Simulation summary

r2SCAN meta-GGA predicts that Li on Mo's site in amorphous MoN (mean over sites) (remark: not checked against measurements; a learned potential made the glass; only 1 site gave a value; sites were chosen for an easy hop of the host's atom) has a vacancy binding energy, E$_b$, with a neighbouring Mo vacancy (positive if attractive) of 0.04 eV.

r2SCAN meta-GGA predicts that Sn substituting for Mo in amorphous MoN (arithmetic mean over sites) (remark: not checked against measurements; a learned potential made the glass; sites were chosen for an easy hop of the host's atom) has a vacancy binding energy, E$_b$, with a neighbouring Mo vacancy (positive if attractive) of 0.86 eV.